ordered Al0.75In0.25N (Pm-3m) by HSE06 -> calculated energy band gap 3.26 eV
Mg2YCu9 (C2/m), neutral Mg vacancy, 36-atom cell by GAM -> N(E) within ~0.4 eV of EF 0.414 states/eV per atom
FrRuF6 (R-3m), (11-20) facet, 8.1 Å film by HISS (remark: doubtful: it includes the strain energy of another functional's geometry) -> surface energy per unit area 0.07 J/m²
Ag2GaBS4 (I-4), (100) surface, 13.7 Å film by HISS -> calculated energy band gap 2.63 eV
Ba5Ag2Sn (Fmmm), Pd substitutional on Ag, 1 in 8 by HSE06 -> energy of substitution -0.89 eV
Ta2Pd (Fmmm), neutral Ta vacancy defect, 27-atom cell, Ta-rich by rev-vdW-DF2 (remark: doubtful: it includes the strain energy of another functional's geometry) -> E_f 2.83 eV
Zn3Mo2O9 (P21/m), Ti substituting for Zn (site 2 of 3), 1 in 6 by r2SCAN -> calculated maximum gap around the Fermi energy 2.602 eV, calculated gap between the highest occupied and lowest unoccupied levels 0.021 eV
ZrWO4 (I41/amd) by LDA -> N(E) within ~0.4 eV of EF 0.682 states/eV per atom